Calculated properties

We ran DFT-r2SCAN on the (100) surface plane of magnesium lead sulfide (MgPb₆S₇) (space group #12) (12.9 Å thin film) and found that its surface energy γ is 0.24 J m⁻².
We ran DFT-PBEsol on the (001) surface plane of rubidium antimonide (RbSb) (space group #19) (12.7 Å thin film) and found that its surface energy γ is 0.16 J m⁻².
When the (10-10) surface plane of hafnium titanium silicide (HfTiSi) (space group #189) (18.0 Å thin film) is calculated with HISS (remark: doubtful: it includes the strain energy of another functional's geometry), the surface energy γ is 2.71 J m⁻².
We ran WC on the (0001) surface of Ti3Mo2 (space group R-3m) (18.3 Å film) (remark: doubtful: it includes the strain energy of another functional's geometry) and found that its surface energy γ is 2.58 J m⁻².
We ran MACE-MPA-0 (machine-learned potential) on the (010) surface plane of palladium silver sulfide (PdAgS₄) (space group #13) (7.7 Å thin film) and found that its surface energy γ is 0.22 J m⁻².
When the (010) surface plane of indium gold zirconium telluride (InAuZrTe₃) (space group #63) (7.5 Å thin film) is calculated with DFT-r2SCAN, the surface energy γ is 0.10 J m⁻².
We ran SG4 on the (110) surface plane of Mg-Hf-Ni-Cu compound MgHfNiCu (space group #216) (4.4 Å thin film) (remark: doubtful: it includes the strain energy of another functional's geometry) and found that its surface energy γ is 1.64 J m⁻².
We ran PET-OMAD-S (machine-learned potential) on the (10-10) surface plane of Ca-Rh-Ag compound Ca₄RhAg₃ (space group #166) (7.3 Å thin film) and found that its surface energy γ is 0.76 J m⁻².